DFT results

Formula  Case  Theory  Remark  Result
SiH3 adsorbed on Mo(110) with an F precoverage of 7.1 nm⁻²  simulation cell of 1.12 nm² in the surface plane  rev-vdW-DF2  the layer rearranges into a higher form than its reference, and a lower one may exist; an adsorbed state may be short-lived  d_min(Si–Mo), adsorbate Si to surface Mo 2.51 Å; d_min(H–Mo), adsorbate H to surface Mo 1.84 Å; maximum Si–H bond distance in the adsorbate 1.75 Å
SiClI2 adsorbate on a Mo/Si-terminated (110) slab of tetragonal MoSi2  -  rev-vdW-DF2  -  d_min(Si–Mo), adsorbate Si to surface Mo 2.47 Å; minimum Si-Si bond length between adsorbate and surface 2.83 Å; d_min(I–Mo), adsorbate I to surface Mo 2.86 Å; intramolecular Cl–Si bond length of the adsorbed species 2.09 Å; maximum Si–I bond distance in the adsorbate 2.85 Å